compound; space group; case; functional; remark; result
SrCuGe; I41md; (100) surface, 8.6 Å film; DFT-HSE06; doubtful: it includes the strain energy of another functional's geometry; surface energy 0.9 J/m²
Sr3Ga2As4; C2/m, No. 12; -; AM05; -; density of electronic states g(E) within roughly 0.4 eV on either side of the Fermi level 0.102 states/eV per atom
perovskite NaFeF3(001) surface; -; 8.1 Å slab; DFT-PBEsol; -; "density of electronic states g(E) within roughly 0.2 eV on either side of the Fermi level 0.636 states/eV per atom; spin polarization near EF -100 %; max. atomic spin moment ms 3.512 Bohr magnetons"
CrMnSe4; -; neutral Mn-on-Cr antisite in a sheet, 36-atom cell; DFT-r2SCAN; -; work function 5.8 eV